Computed values

| Crystal | Symmetry | Method | a-axis resistivity at room temperature [μΩ-cm] | ρc(300 K) [μΩ-cm] |
|---|---|---|---|---|
| TiAl2 | I4_1/amd, #141 | DFT (r2SCAN) | 14 | 26 |